First-principles data

compound; space group; system; theory; electron affinity (EA) [eV]
tetragonal RbCaCl3; P4/mbm, no. 127; (101) slab, film thickness 4.4 Å; LDA; 1.93